- a shorted capacitor of monoclinic (P21/c) Hf0.5Zr0.5O2 (001) between Pt(110) electrodes, 8 cation planes thick, ordered alloy, clamped to the polar phase's lattice, twofold axis a along the polar phase's long axis, fcc Pt strained to fit the film, abrupt single-domain model: RPBE on r²SCAN+rVV10 geometries (remark: not checked against measurements; the electrode is strained by up to 5.7%; an electrode reconstructed; an electrode reconstructed in the reference capacitor) energy relative to the same capacitor with a polar film -86 meV per formula unit, part of the energy relative to the polar capacitor that comes from the two interfaces and the field -0.12 J/m²
- a shorted capacitor of tetragonal (P42/nmc) Hf0.5Zr0.5O2 (100) between N-ended TiN(111) electrodes, 8 cation planes thick, ordered alloy, clamped to the polar phase's lattice, pseudocubic indices, fourfold axis in the plane along the polar phase's long axis, rock-salt TiN strained to fit the film, abrupt single-domain model: PBEsol on r²SCAN+rVV10 geometries (remark: not checked against measurements; the film didn't stay uniform, so its phase and any polarization are only the starting ones; an electrode reconstructed; an electrode reconstructed in the reference capacitor) energy relative to the same capacitor with a polar film 49 meV per formula unit